Calculations on the (001) surface of TiSiO4 (P2/c) (4.5 Å film) with PBEsol yield an electron affinity χ of 4.40 eV. With r²SCAN, we obtain for a La_Ba center in ScBaGeH (P6̄m2, No. 187) (1 out of 8) a unit-cell edge length a of 4.706 Å, a c of 4.682 Å, an average distance from the impurity site to the 3 nearest atoms of 2.549 Å and a change in cell volume per atom of -2.151 %. Calculations on C11b MoSi₂ (001) (15.6 Å thin film) with r²SCAN (remark: doubtful: it includes the strain energy of another functional's geometry) yield a γ_surf of 2.44 J m-2. With SCAN, we obtain for C11b MoGe₂ (+1% biaxial strain in the (001) plane) an average DOS within approximately ±0.4 eV of the Fermi level of 0.191 states/eV per atom. Calculations on BaPCl (Cc, No. 9) with PBEsol yield a bulk modulus B0 of 34 GPa. With PBE+D3(BJ), we obtain for a Hᵢ⁰ center in epsilon-InSe (biaxially strained by -2% in the (0001) plane, cell of 32 atoms) (remark: doubtful: the moment doesn't fit the electron count, so bands are partly filled on this k-mesh) a total spin magnetic moment of the cell of 0.556 μB and a highest spin magnetic moment among all atomic sites of 0.061 μB. With PBE, we obtain for Mg3ZnTe4 (P-43m) an electron effective mass m* of 0.16 m₀. With HSE06, we obtain for LaYAl2O6 (R32) a theoretical largest spacing between adjacent energy levels near the Fermi level of 6.276 eV and a theoretical occupied-unoccupied gap of 6.276 eV. Calculations on ErCsS₄ (P4/nbm, No. 125) with MACE-MPA-0 (machine-learned potential) (remark: not the ground state) yield a formation energy from the elements of -1.22 eV/atom. With PBEsol, we obtain for SnHgTi₂ (Pmmm, No. 47) a formation energy from the elements of -0.26 eV/atom. Calculations on SbI₃ (P3̄1m, No. 162) with r2SCAN+D3(BJ) yield a theoretical largest spacing between adjacent energy levels near the Fermi level of 1.962 eV and a theoretical occupied-unoccupied gap of 1.962 eV. Measurements on SbI3 (R-3) find a band gap of 2.2 eV. Calculations on NiCo₂Ir (P2₁/m, No. 11) with PET-OMat-S (machine-learned potential) yield a mean atomic volume of 11.9 Å³ per atom. With PBEsol, we obtain for ordered Ta₀.₅Nb₀.₅As (010) (Imm2, No. 44) (5.2 Å thin film) a workfunction of 4.54 eV. With MACE-MPA-0+D3(BJ) (machine-learned potential), we obtain for Mo₂W₂Se₇Te (Pm, No. 6) a Hill shear modulus of 31.55 GPa, an E_VRH of 79.45 GPa and a VRH Poisson's ratio of 0.259. Calculations on a V_Pd⁰ center in Pd₂Rh (P3̄m1, No. 164) (27-atom simulation cell) with r²SCAN yield an average outward breathing displacement of the defect's nearest neighbours of -0.052 Å and a largest displacement of a host atom of 0.076 Å. Calculations on rock-salt ZnO (Fm3̄m, No. 225) with optB88-vdW yield a Hill shear modulus of 92.20 GPa, an E_VRH of 240.6 GPa, an elastic stiffness coefficient c11 of 307.6 GPa, an elastic stiffness coefficient c12 of 154.0 GPa, an elastic stiffness coefficient c44 of 104.2 GPa and a VRH Poisson's ratio of 0.305. In the lab, ZnO (P63mc) shows a shear modulus of 44.3 GPa and a Poisson's ratio of 0.36 (polycrystal, 298 K). In the lab, ZnO (wurtzite, P63mc) shows a Young's modulus of 126 GPa (single crystal, average computed from measured stiffnesses). With PET-OMAD-S (machine-learned potential), we obtain for the (110) surface of Si2SnGe (P4/mmm) (13.6 Å film) a γ_surf of 0.42 J m-2. With RPBE, we obtain for Sn substituting for Ge (site 1 of 2) in Si5C2Ge3 (C2) (1 in 9) a theoretical largest spacing between adjacent energy levels near the Fermi level of 0.646 eV and a theoretical occupied-unoccupied gap of 0.646 eV. With PBEsol, we obtain for a Hg_Li center (site 1 of 2) in Li₂H₂SeO₅ (P2₁, No. 4) (12.5% Hg doping) an average distance from the impurity site to the 4 nearest atoms of 2.581 Å and a change in cell volume per atom of 2.219 %. With PBE, we obtain for B₂NAs (C2/m, No. 12) a minimum atomic pair distance r_min of 1.445 Å. Calculations on a Ge_C center in rock-salt HfC (Fm3̄m, No. 225) (1 out of 16) with PBEsol yield a ΔE_sub of 3.16 eV. Calculations on CuAl2-type In₂Ag (101) (6.7 Å thin film) with WC (remark: doubtful: it includes the strain energy of another functional's geometry) yield a γ_surf of 0.70 J m-2. With HSE06, we obtain for a S_Se center in a sheet of GeSe (1 out of 18) a valence band maximum below the vacuum level of 4.88 eV. Calculations on a 2D form of ZnSnSe₂ (R3m, No. 160) (number of layers: 2) with PBE+D3(BJ) (remark: doubtful) yield an electron affinity χ of 3.97 eV. Calculations on Pb4Se3S (Pm-3m) with rVV10+SOC yield a bulk modulus B0 of 50 GPa. Calculations on a 2D form of 2H-SnS₂ (P3̄m1, No. 164) (number of layers: 2) with PBEsol+D3(BJ) yield an electron affinity χ of 5.27 eV. Experimentally, SnS2 (P-3m1) has an electron affinity of 4.2 eV. With PET-MAD-S 1.6 (machine-learned potential), we obtain for a Cd_Sn center in SnNi₃ (P6₃/mmc, No. 194) (1 out of 6) a ΔE_sub of 1.11 eV. With HSEsol, we obtain for a Bi_Sn center (next to 3 S and 3 Se) in SnSSe (Cm, No. 8) (12.5% Bi doping) a theoretical occupied-unoccupied gap of 0.000 eV. With revTPSS, we obtain for a Sn_Ge⁰ center (site 6 of 6) in SnSi₅Ge₆ (P3m1, No. 156) (36-atom cell, chemical potentials of the pure elements) (remark: doubtful: it includes the strain energy of another functional's geometry) an E_f of 0.24 eV. With HSE06, we obtain for the (100) surface of Al3P2As (Imm2) (5.9 Å film) a valence band maximum below the vacuum level of 5.97 eV. Calculations on Cd₂MgTe₃ (010) (Imm2, No. 44) (6.9 Å thin film) with r2SCAN+rVV10 yield a valence band maximum below the vacuum level of 5.79 eV. Calculations on L10 PtFe (110) (5.7 Å thin film) with WC (remark: doubtful) yield a spin polarisation of the electronic states near the Fermi level of -55.77 %.